Simulation summary

At the LAK on r2SCAN geometries level, a Ga atom (bonded to 4 O; 3.86 Å from the defect) at an O vacancy (charge 0; the missing O was bonded to 2 Ga and 1 Zn; nearest metals Ga at 1.5 Å, Ga at 1.5 Å, Zn at 2.3 Å, Ga at 2.9 Å and Ga at 3.3 Å) in amorphous Ga-Zn-O with Ga:Zn = 2:1 (remark: such values missed their lab check; a learned potential made the glass) shows a NQCC C_Q for Ga-71 of 15.4 MHz.
According to r²SCAN, a Ga atom (bonded to 4 O; 3.17 Å from the defect) at an O vacancy (charge 0; the missing O was bonded to 3 Ga; nearest metals Ga at 1.6 Å, Ga at 1.7 Å, Ga at 1.8 Å, Ga at 3.2 Å and Ga at 3.4 Å) in amorphous Ga<sub>2</sub>O<sub>3</sub> (remark: such values missed their lab check; a learned potential made the glass; the sign means little, as η is near 1) has a NQCC C_Q for Ga-71 of 14.9 MHz and a quadrupolar asymmetry parameter η<sub>Q</sub> of 0.94.
At the HSE06 on r2SCAN geometries level, a Ga atom (neighbours O at 1.90, 1.92, 2.00 and 2.00 Å; H at 1.61 Å; nearest metal Ga at 2.93 Å; 1.61 Å from the defect) at an O vacancy with one H 2.1 Å away (charge -1; as H on metal; the missing O was bonded to 3 Ga; the metals nearest to the vacant site are Ga at 1.5 Å, Ga at 1.6 Å, Ga at 2.1 Å, Ga at 3.2 Å and Zn at 3.3 Å) in amorphous Ga-Zn oxide (Ga:Zn = 5:1) (remark: such values missed their lab check; a learned potential made the glass; metals trap two of the electrons) shows a NQCC C_Q for Ga-71 of -23.1 MHz and a quadrupolar asymmetry parameter η<sub>Q</sub> of 0.87.
According to LAK on r2SCAN geometries, a Ga atom (bonded to 6 O; 3.08 Å from the defect) at interstitial H (charge -1; as a hydroxyl; nearest metals Ga at 2.5 Å, In at 2.5 Å, In at 2.7 Å, In at 2.7 Å and In at 2.8 Å) in amorphous In-Ga-O with In:Ga = 1:1 (remark: such values missed their lab check; a learned potential made the glass; it may ionize in a larger cell; metals trap two of the electrons, and in HSE06 such forms are almost never as stable as charge +1; includes a lasting rearrangement of the glass) has a NQCC C_Q for Ga-71 of -12.7 MHz.